Simulation summary

- ZrO₂:Gd (Pca2₁, 12.5% cation-site substitution, 3.12% of O sites vacant for charge balance), stress-free, one quasi-random Zr28Gd4O62 cell, single domain, axis 1 the long one and 3 along the polarization as counted from fluorite: r²SCAN+rVV10 (remark: not checked against measurements; a more distorted form of the stress-free polar phase is lower) elastic modulus C11 333 GPa, elastic modulus C22 360 GPa, elastic modulus C33 373 GPa, elastic modulus C23 134 GPa, elastic modulus C13 121 GPa, elastic modulus C12 143 GPa
- Fe grown pseudomorphically on Co(0001): r²SCAN+rVV10 (remark: this method missed its lab check on wetting) layer 1 addition energy per atom, relative to the equilibrium bulk metal (negative: wets) 0.17 eV, layer-resolved formation energy per atom, ML 2, relative to unstrained bulk metal 0.09 eV, layer-resolved formation energy per atom, ML 3, relative to unstrained bulk metal 0.10 eV, formation energy of the first monolayer per unit area, from the bulk metal and the bare substrate 0.50 J/m², adsorption energy per atom of the first monolayer, free-atom reference (positive = exothermic) 4.72 eV, energy of the substrate-capped first monolayer relative to the uncapped overlayer, per film atom -0.10 eV
- gas-phase ion-pair formation e⁻ + Ti(NMe2) → Ti⁺ + NMe2⁻ + e⁻: B2GP-PLYP-D3(BJ)//ωB97X-D3(BJ) (remark: not checked against measurements; a ground state's spin is unsure) thermochemical reaction threshold ΔE(0 K) 9.10 eV
- an adlayer of acac on Rh(211), 1.78 nm² cell, acac: acetylacetonate: rev-vdW-DF2 (remark: not checked against measurements) average formation energy ΔE_form per adsorbed species at 0.6 adsorbates/nm², with gaseous CH₄, H₂O and H₂ as references 3.63 eV, average formation energy ΔE_form per adsorbed species at 1.1 adsorbates/nm², with gaseous CH₄, H₂O and H₂ as references 3.60 eV, average formation energy ΔE_form per adsorbed species at 1.7 adsorbates/nm², with gaseous CH₄, H₂O and H₂ as references 3.64 eV, average formation energy ΔE_form per adsorbed species at 2.2 adsorbates/nm², with gaseous CH₄, H₂O and H₂ as references 3.64 eV, average formation energy ΔE_form per adsorbed species at 2.8 adsorbates/nm², with gaseous CH₄, H₂O and H₂ as references 4.02 eV, average formation energy ΔE_form per adsorbed species at 3.4 adsorbates/nm², with gaseous CH₄, H₂O and H₂ as references 4.33 eV
- the gas-phase addition WO2Cl2 + NH3 → WO(NH2)(OH)Cl2: transition-state theory with Eckart tunneling on ωB97M-V//ωB97X-D3(BJ) (remark: not checked against measurements; may be far slower at low pressure) log10 k at 100 °C (high-pressure limit, k in cm³ molecule⁻¹ s⁻¹) -23.2, log10 k at 200 °C (high-pressure limit, k in cm³ molecule⁻¹ s⁻¹) -21.3, log10 k at 300 °C (high-pressure limit, k in cm³ molecule⁻¹ s⁻¹) -19.9, log10 k at 400 °C (high-pressure limit, k in cm³ molecule⁻¹ s⁻¹) -18.9
- amorphous InGaZnO₄ with a low mass density of 5.24 g cm⁻³, O atom (bonded to 3 In at 2.00 to 2.15 Å), defect-free, quenched sample 1: LAK on r²SCAN geometries (remark: such values missed their lab check; a learned potential made the glass) ¹⁷O C_Q -4.34 MHz
- a parallel bilayer of WS2 on MoS2 in AbA CaC stacking, sites lettered from the bottom, anions in capitals, strained to a common lattice, in an applied vertical field D/ε0, positive upward, atoms held fixed: HSE06 on r²SCAN+rVV10 geometries (remark: not checked against measurements) calculated bandgap at an external field of -2 V/nm 1.776 eV, calculated bandgap at an external field of 0 V/nm 1.648 eV, calculated bandgap at an external field of 2 V/nm 1.487 eV
- pristine TiN(100), surface N atom (bonded to 5 Ti, and to In of the adsorbate; level with the adsorbate-free surface's top heavy atom) beside intact adsorbed InMe3, coverage 0.86 per nm²: r²SCAN ΔSCF on r²SCAN+rVV10 geometries (remark: its lab check passed, but had no case like this) binding energy of the N 1s photoemission line (zero at the Fermi level, calibrated using one measured line) 397.10 eV, ΔEB(N 1s) relative to the substrate line -0.12 eV, initial-state term of ΔEB(N 1s) relative to the substrate line -0.05 eV, ΔBE_final(N 1s) vs. substrate peak -0.07 eV
- Si (space group Fd-3m), cleavage through a sheet of Bi on Si sites in the (111) plane, 1.95 Bi per nm² or 1 per 4 primitive cells of the plane, neutral cell, cut between atomic planes 2.36 Å apart: PBEsol on rescaled r²SCAN geometries (remark: not checked against measurements; may be of another magnetic state; may depend on the slab's thickness; less certain, as the guest may lift the face's reconstruction) segregation energy per Bi atom from the bulk to the relaxed fracture surface (negative for an embrittler) -1.80 eV, relative change in relaxed W_sep vs. the pure crystal -19.9 %, relaxed cleavage energy (sum over both faces) 2.27 J/m²
- Y/F co-substituted polar orthorhombic ZrO₂, Y at 6.25% of the cation sublattice and F at 3.12% of the anion sublattice, stress-free, one quasi-random Zr30Y2O62F2 cell, uniform polarization reversal with oxygen crossing the cation planes, through Pbcm: HSE06 on r²SCAN+rVV10 geometries (remark: not checked against measurements) energy barrier for polarization reversal 158.0 meV per formula unit
- (7 5̄ 10)/(3 1̄ 22) asymmetric GB (θ = 64°) of WSi₂ (C11b): DFT (r2SCAN) (remark: a lower structure may exist) circumradius of the largest empty Delaunay sphere through the nuclei 2.25 angstrom
- Nb in place of one Si atom 4.5 Å below the Si-terminated CoSi2(111) surface: r²SCAN+rVV10 on rescaled rev-vdW-DF2 geometries (remark: the same calculation in rev-vdW-DF2 missed its lab check on pure metals; the thin clean slab is slightly more stable with its upper planes slid) substitutional formation energy E_form (Nb supplied by solid niobium, Si removed to solid silicon) 0.65 eV, E_seg (vs. equivalent site 6.1 Å deep, negative when this site is preferred) 0.04 eV
- La-substituted wurtzite GaN (16.7% cation-site substitution), (0001) film at -3% biaxial strain, one quasi-random Ga40La8N48 cell, uniform polarization reversal through the layered hexagonal structure: DFT (PBEsol) (remark: not checked against measurements) energy barrier for polarization reversal 441.0 meV per formula unit, ΔE(reversed − initial), same dopant site occupancy 10.6 meV per formula unit, Ps along c (ΔP/2) 133.2 μC/cm²
- hydroxylated wurtzite ZnO(0001), with 5.6 bridging OH per nm², Si atom (in C3H9Si; bonded to 3 C, and to O of the surface) of the adsorbed product of the step O-H* + SiMe3(NMe2) → O-SiMe3* + HNMe2, coverage 0.92 per nm²: r²SCAN on r²SCAN+rVV10 geometries (remark: the slab has an unscreened polarization field; the product may have lower forms) Bader atomic charge q(Si) in the electronic ground state 2.91 e, Bader atomic charge q(Si) in the core-hole final state, hole charge counted 2.27 e, change in adsorbate Bader electron population from the ground state to the core-hole state (overestimates electron transfer) 0.28
- non-crystalline In–Ga–Zn oxide with [In]:[Ga]:[Zn] = 3:1:1, O atom (bonded to 1 In, 1 Ga and 2 Zn; 3.69 Å from the defect) at an O vacancy (charge +2; the missing O was bonded to 2 In and 2 Zn; nearest metals In at 2.0 Å, Zn at 2.3 Å, Zn at 2.3 Å, In at 3.0 Å and Zn at 3.4 Å): HSE06 on r²SCAN geometries (remark: such values missed their lab check; a learned potential made the glass; includes a lasting rearrangement of the glass) ¹⁷O C_Q -2.96 MHz
- the gas-phase dissociation Rh(thd)(CO)2⁺ → Rh(thd)(CO)⁺ + CO, thd: 2,2,6,6-tetramethyl-3,5-heptanedionato: ωB97M-V//ωB97X-D3(BJ) (remark: not checked against measurements) dissociation energy at 0 K 1.53 eV
- a-SiO₂ with 4.1 OH/nm², etch step (*O)SiF3 + HF(g) + H2O(g) → *OH + H2O(g) + SiF4(g) (HF breaking the last Si-O back bond, with H2O as the proton's relay; once the site has reacted with 2 HF), at a site where one Si atom starts bonded to F at 1.57, F at 1.57, F at 1.57, O at 1.59 Å, 1.45 nm² cell: r²SCAN+rVV10 (remark: one patch of a glass that a learned potential made; one site of one small amorphous model; the surface is metastable, as it has a lower form) ZPE correction to the activation energy from the adsorbed state 0.00 eV, ZPE(TS) − ZPE(separated reactants) 0.18 eV, ZPVE correction to the pre-reaction co-adsorption energy of both molecules 0.18 eV, zero-point energy correction to the reaction energy, from separated reactants to separated products 0.06 eV
- isolated neutral Al–I atom pair, lowest electronic state found, relative to the separate atoms: scalar-relativistic ωB97M-V (remark: not checked against measurements) interatomic potential at 1.2 Å 57.51 eV, interatomic potential at 1.3 Å 39.80 eV, interatomic potential at 1.4 Å 27.04 eV, interatomic potential at 1.5 Å 17.73 eV, interatomic potential at 1.6 Å 10.95 eV, interatomic potential at 1.8 Å 2.650 eV
- TiCl₄ adsorption complex on clean Pd(111), coverage 0.95 per nm², intact: rev-vdW-DF2 (remark: the same calculation in r2SCAN+rVV10 missed its lab check) E_slab+ads − E_slab − E_ads,free -1.68 eV
- Al adatom on the Al-terminated D0_22 Al₃V(001) surface, ideal cut, lowest-energy termination: DFT (PBEsol) (remark: not checked against measurements; this ideal face wouldn't be stable in equilibrium) E_f,eff (300 °C, stoichiometric bulk reference) 0.10 eV
- a regular Si-Si bond with added O near the interface of nitrided SiO2 on Si(001), 1.2 Å into the Si from interface 1: HISS (remark: one site in one model; not checked against measurements) energy of the passivation reaction with respect to free O₂ molecules, for a Fermi level at the center of the Si bandgap (negative values exothermic) -4.69 eV, passivation reaction energy (negative if exothermic) from H2O, releasing H2 (Fermi level at mid-gap of Si) -1.93 eV
- non-crystalline In–Ga–Zn oxide with [In]:[Ga]:[Zn] = 2:2:1, O atom (bonded to 2 In and 1 Ga; 3.17 Å from the defect) at interstitial H (charge -1; as H on metal; nearest metals In at 1.9 Å, In at 2.0 Å, In at 2.8 Å, In at 3.1 Å and In at 3.4 Å): DFT (r2SCAN) (remark: not checked against measurements; a learned potential made the glass; usually not the lowest form at this charge; without the cell's charged background, about 0.2 eV higher per unit of positive charge; with the core hole its sign may differ) initial-state O 1s core-level binding energy shift relative to the O average in the defect-free film -0.49 eV, initial-state contribution to the O 1s binding energy shift, referenced to the same atom with no defect present 0.01 eV
- MgO (space group Fm-3m), Hf on Mg's site: DD-RSH-CAM luminescence band width at 300 K for capture of a hole by the defect with charge +1 0.80 eV
- Σ3 (111)[11̄0] symmetric tilt grain boundary of CsCl-structured RuAl with substitutional Ti on Ru sites, 6.49 solute atoms per nm²: DFT (r2SCAN) minimum Ti-Ru distance 2.23 angstrom, minimum Ti-Al distance 2.70 angstrom, Bader charge qB of the Ti impurity 1.20 e, expansion normal to the boundary relative to the clean boundary 0.17 angstrom